We ran r²SCAN on rhombohedral AlCoH6 in R-3 and found that its volumetric mass density is 2.79 g/cm^3, its ΔE vs. competing phases is 201 meV per atom and its cohesive energy of the solid is 2.72 eV/atom.
When cubic Cr2PbO4 in Fd-3m is calculated with r²SCAN+U, the average volume per atom is 12.6 A^3/atom.
We ran r²SCAN+rVV10 on orthorhombic TaO2Cl in Pnma and found that its total magnetic moment per atom is 0.00 μ_B/atom.
When monoclinic NiCaLiF6 in C2/c (element: Li) is calculated with r²SCAN, the mean binding energy of the Li is 5.60 eV per atom, the mean voltage for removing all the Li is 5.60 V, the swelling with the Li, against the emptied crystal is 2.0 %, the energy above rivals with all the Li removed is 7 meV per atom and the mean voltage of taking out all its Li is 5.60 V.